- Cs2Ca2PSb in P4mm: PBEsol bulk modulus K 20 GPa
- wurtzite-derived N3PZn2, antimony on the nitrogen site (next to 1 P), substitution level 1/18: MS-B86bl (remark: doubtful: it includes the strain energy of another functional's geometry) ΔE_sub 5.17 eV
- PtSeTe in P3m1, (11-20) facet, slab thickness = 5.9 Å: PBEsol ⟨dNN⟩ 2.510 Å, slab thickness between the outermost nuclei 3.738 Å, min. internuclear distance 2.427 Å
- LaPtGa2Al in Imm2, (100) surface, 8.5 Å film: HSE06 (remark: doubtful) DOS near EF (about ±0.2 eV) 0.499 states/eV per atom
- Fr4Mg2Se3S in Cm: MS-PBEl enthalpy of formation -1.26 eV atom⁻¹
- MnPdPt14 in P4/mmm, neutral platinum monovacancy (site 4 of 5), supercell of 32 atoms: HISS DOS near EF (about ±0.4 eV) 0.505 states/eV per atom, spin polarisation near the Fermi level -42.46 %, maximum site-projected spin moment 4.425 μB
- LiInP2O7 in P21, Na substituting for Li, 1 in 6: optB88-vdW calculated maximum bandgap in the neighbourhood of the Fermi energy 4.224 eV, calculated HOMO-LUMO energy gap ΔEHL 4.224 eV
- EuCdPb in P63mc, (11-20) surface, 5.0 Å film: r2SCAN maximum site-projected spin moment 6.572 μB
- Sr2Au3Al6 in P-62m, (10-10) surface, 20.6 Å film: r2SCAN+SOC DOS near EF (about ±0.2 eV) 0.440 states/eV per atom
- CoPd3Se6 in R-3: r2SCAN bulk modulus K 67 GPa
- Pd3Ni3Ag2Sn4 in P2/m: r2SCAN DOS near EF (about ±0.4 eV) 0.356 states/eV per atom
- rocksalt BiY: r2SCAN bulk modulus K 58 GPa
- TaNb2Ge2 in P4/mbm, (100) surface, 10.2 Å film: MS0 DOS near EF (about ±0.2 eV) 0.530 states/eV per atom
- PtTaNbS4Se2 in Cm: r2SCAN+D3(BJ) DOS near EF (about ±0.4 eV) 0.147 states/eV per atom, shear modulus (VRH average) 26.48 GPa, VRH-averaged elastic modulus E 66.80 GPa, PtNb2S4Se2–PtTa2S4Se2 mixing energy (C2/m endmembers as reference) -0.231 meV/atom, Poisson's ratio (Voigt–Reuss–Hill average) 0.261
- PtTa4 in I4/m, palladium on the platinum site, substitution level 1/5: HSE06 DOS near EF (about ±0.4 eV) 0.595 states/eV per atom
- AgF2H in R-3m, (11-20) surface, 5.5 Å film: PBEsol electron affinity (EA) 3.91 eV